formula & case & method & remark & solute segregation energy, referenced to a substitutional site in bulk NiAl (negative values favour segregation) [eV] \\
\hline
Ta substituting for Ni at the Σ5 (310)[001] symmetric tilt grain boundary in CsCl-type NiAl & substituting for Ni 1.4 Å from the boundary plane, one solute atom per 0.78 nm² & r2SCAN & not checked against measurements & -0.98 \\